First-principles data

At the r2SCAN level, triclinic Pd13S2 (space group P-1, no. 2) shows a modulus of rigidity (G) of 22.7 GPa, a Young's modulus of elasticity of 64.7 GPa, a Poisson's coefficient ν of 0.43, a mass density of 10.4 g cm⁻³, a bulk modulus (K) of 147 GPa and a universal anisotropy factor AU of 1.4.
At the r2SCAN level, rhombohedral NaCu4As2 (space group R-3m, no. 166) shows an ε″ (interband, 0.5 eV) of 16, an ε″ (interband, 0.75 eV) of 13, an ε″ (interband, 1 eV) of 6.4, an ε″ (interband, 1.25 eV) of 3.5, an ε″ (interband, 1.5 eV) of 2.2 and an ε″ (interband, 2 eV) of 8.5.
According to r²SCAN+rVV10, orthorhombic potassium calcium bromide (KCaBr3) (space group Pnma, no. 62) has a stiffness matrix element C44 of 7.4 GPa, a stiffness matrix element C55 of 13.4 GPa and a stiffness matrix element C66 of 11.9 GPa.
At the r²SCAN+rVV10 level, geminite (CuHAsO4·H2O) shows a total magnetic moment per atom of 0.00 Bohr magnetons per atom.
At the r2SCAN level, cubic Ta4Mn2N (space group Fd-3m, no. 227) shows a total DOS at the Fermi energy calculated with SOC of 0.58 per eV per atom and a SOC-corrected cohesive energy of 6.41 eV per atom.
At the r2SCAN level, monoclinic LaFeN3 (space group C2/m, no. 12) shows a valence-band hole effective mass at an angle of 2° to the reciprocal axis c* of 0.59 m0, a hole effective mass at 2° from the a axis of 6.0 m0 and a mh* (∥ b) of 19 m0.
At the r2SCAN level, cubic MoMnFe4 (space group F-43m, no. 216) shows a 4d orbital population per Mo atom (occupied states) of 5.4, a centre of gravity of the occupied Mo 4d states with respect to the Fermi energy of -2.89 eV, a 3d orbital population per Mn atom (occupied states) of 5.6, a centre of gravity of the occupied Mn 3d states with respect to the Fermi energy of -2.64 eV, a 3d orbital population per Fe atom (occupied states) of 6.8 and a centre of gravity of the occupied Fe 3d states with respect to the Fermi energy of -2.68 eV.
According to r²SCAN+rVV10, tetragonal silver indium diselenide has a compression modulus of 54 GPa. In experiments on AgInSe2 (I-42d), the bulk modulus is 42 GPa (chalcopyrite).